Calculated properties

When a neutral Li_i center in orthorhombic TiHf2NbO8 (Cmmm) (24-atom cell, from the pure elements) is calculated with SevenNet-l3i5+D3(BJ) (machine-learned potential) (remark: doubtful), the ΔEf is -0.66 eV.
When a neutral V_Se center (next to 2 Cr and 1 Sn) in monoclinic Sn2Cr3Se8 (C2/m) (26-atom cell) is calculated with PBEsol, the density of states within about 0.4 eV of the Fermi energy is 0.330 states/eV per atom, the spin polarization near the Fermi level is 38.77 %, the total magnetic moment per cell is 16.13 Bohr magnetons and the maximum atom-resolved spin moment is 2.796 Bohr magnetons.
We ran HSE06 on tetragonal PtPdAuGa (P4mm) and found that its theoretical Eg is 0.00 eV.
We ran HSE12s on cubic ordered Ba0.75Sr0.25Au (Im-3m) and found that its density of states within about 0.4 eV of the Fermi energy is 0.681 states/eV per atom.
We ran r2SCAN on the (110) surface of Mn2Fe3Pt2Ni3 (P4mm) (5.5 Å film) (remark: not the ground state) and found that its E_surf is 2.00 J m-2.
When a neutral V_F center (site 2 of 3) in tetragonal chromium oxide trifluoride (P4_1) (40-atom cell) is calculated with HSE06, the theoretical max. energy gap near EF is 2.606 eV, the theoretical energy gap between occupied and unoccupied states is 2.606 eV and the total magnetic moment per cell is 9 Bohr magnetons.
When the (110) surface of SrLa2Ag (P4mm) (10.6 Å film) is calculated with HSE06, the density of states within about 0.2 eV of the Fermi energy is 0.907 states/eV per atom.
We ran HSE06 on the (11-20) surface of RbKAg2Te2 (P-3m1) (7.1 Å film) and found that its theoretical direct gap Eg,dir is 2.254 eV.
We ran SCAN+rVV10 on the (11-20) surface of rhombohedral Pb3CdS2Se2 (R-3m) (6.2 Å film) and found that its ionisation energy is 5.06 eV.
When the (11-20) surface of trigonal SrIrCoO6 (P312) (5.1 Å film) is calculated with SG4, the ionisation energy is 5.83 eV.
We ran PET-OMat-S (machine-learned potential) on orthorhombic Ti2Cr2N3 (Fmmm) and found that its V/N is 10.0 A^3/atom.
When Sb substituting for Sn (3-fold site) in Sn2Ge2STe3 (R3m) (1 in 8) is calculated with LDA, the theoretical max. energy gap near EF is 0.317 eV and the theoretical energy gap between occupied and unoccupied states is 0.000 eV.
When the (10-10) surface of hexagonal Nb2CoAl3 (P6_3/mmc) (4.4 Å film) is calculated with PBEsol+SOC (remark: doubtful: it includes the strain energy of another functional's geometry), the E_surf is 2.20 J m-2.
When the (10-11) surface of rhombohedral Pt2Sn5 (R-3m) (3.9 Å film) is calculated with HSE06, the theoretical Eg is 0.00 eV.
We ran PBEsol on the (010) surface of orthorhombic Ta2Nb3Ru (Cmmm) (6.8 Å film) and found that its density of states within about 0.2 eV of the Fermi energy is 1.114 states/eV per atom.
We ran r2SCAN on the (110) surface of Zr3Ag5 (P4/mmm) (9.4 Å film) and found that its E_surf is 1.33 J m-2.
We ran r2SCAN+SOC on a Zn_Ga center in cubic Sc6Ga2N (Fm-3m) (1 in 8) and found that its ΔE_sub is 0.76 eV.
When a Bi_Si center (6-fold site) in hexagonal Pt2Si3 (P6_3/mmc) (4.17% Bi) is calculated with r2SCAN+SOC, the density of states within about 0.4 eV of the Fermi energy is 0.290 states/eV per atom.
When Se substituting for Te (site 3 of 6) in a sheet of SnSb3Te6 (1 in 12) is calculated with vdW-DF-cx, the density of states within about 0.4 eV of the Fermi energy is 0.374 states/eV per atom.
We ran HSEsol on a sheet of monoclinic Tl5InS4 (C2/m) (1 layer) and found that its theoretical Eg is 0.97 eV.
We ran PBEsol+D3 on the (001) surface of orthorhombic mercury selenide (Pmmn) (19.2 Å film) and found that its WF is 4.53 eV.
When hexagonal Zr3RhGa5 (P-62m) is calculated with PET-OMat-S (machine-learned potential), the K0 is 118 GPa.
When SmCoGe (Pnma) is calculated with MACE-MPA-0 (machine-learned potential) (remark: without LO-TO splitting), the top zone-centre optical mode is 225 1/cm.
When the (10-10) surface of hexagonal ErNiAl (P-62m) (6.0 Å film) is calculated with PBEsol, the E_surf is 1.49 J m-2.